Computed values

Crystal, Case, Theory, Shortest bond length between an Zr atom of the adsorbate and an Ag atom of the surface [Å], Shortest bond length between an Cl atom of the adsorbate and an Ag atom of the surface [Å], Maximum adsorption-induced Zr–Cl bond length change [Å]
"ZrCl₄/Ag(111), clean surface", "molecular adsorption, coverage 0.87 nm⁻²", r2SCAN+rVV10, 2.78, 2.73, 0.162